Computed values

Formula  Space group  System  Theory  First-shell O bond distance (max.) [Å]  Volumetric strain [%]
BiSbO4  Cmmm  at 12 GPa  PBE  2.066  -7.137